Computed values

- Hg1 I6 In1 Zr1 [No. 149]: r2SCAN+rVV10 nearest neighbours (Zr–I) 2.88 Å, nearest neighbours (In–I) 3.02 Å, nearest neighbours (Hg–I) 3.58 Å
- C<sub>3</sub>H<sub>9</sub>AsN<sub>6</sub>O<sub>4</sub> [No. 2]: r2SCAN+rVV10 nearest neighbours (H–N) 1.01 Å, nearest neighbours (H–O) 1.01 Å, nearest neighbours (C–N) 1.32 Å, nearest neighbours (As–O) 1.66 Å
- As2 Mn1 V1 [No. 26]: r2SCAN meta-GGA nearest neighbours (Mn–As) 2.51 Å, nearest neighbours (V–As) 2.53 Å
- SrCaCd2Pb2 [P3m1]: r2SCAN meta-GGA nearest neighbours (Cd–Pb) 2.98 Å, nearest neighbours (Ca–Cd) 3.26 Å, nearest neighbours (Sr–Cd) 3.35 Å
- In2 Sc5 Y1 [No. 55]: r2SCAN meta-GGA nearest neighbours (Sc–In) 3.18 Å, nearest neighbours (Sc–Sc) 3.18 Å, nearest neighbours (Y–Sc) 3.25 Å
- Br6 In1 Rb5 [No. 12]: r2SCAN+rVV10 nearest neighbours (In–Br) 3.34 Å, nearest neighbours (Rb–Br) 3.39 Å
- RbKCrO4 [P21/m]: r2SCAN meta-GGA nearest neighbours (Cr–O) 1.63 Å, nearest neighbours (K–O) 2.68 Å, nearest neighbours (Rb–O) 3.01 Å
- Ba1 Ga1 Sr2 [No. 63]: r2SCAN meta-GGA nearest neighbours (Sr–Ga) 3.23 Å, nearest neighbours (Ba–Ga) 3.39 Å
- Pb7V4O8F18 [P21/c]: r2SCAN meta-GGA nearest neighbours (V–O) 1.62 Å, nearest neighbours (V–F) 1.82 Å, nearest neighbours (Pb–F) 2.33 Å
- KH2F3 [C2/c]: r2SCAN meta-GGA nearest neighbours (H–F) 1.02 Å, nearest neighbours (K–F) 2.68 Å
- Ca2IBr3 [P-3m1]: r2SCAN+rVV10 nearest neighbours (Ca–Br) 2.90 Å, nearest neighbours (Ca–I) 3.10 Å
- As1 Ca4 Ge1 [No. 123]: r2SCAN meta-GGA nearest neighbours (Ca–Ge) 3.05 Å, nearest neighbours (Ca–As) 3.07 Å